- CsCo2S2 (space group I4/mmm), (101) surface, 7.1 Å film: BLYP magnetic moment per atom 0.65 μB per atom
- LiCeCu2P2 (space group P-3m1): PBEsol+SOC magnetic moment per atom 0.12 μB per atom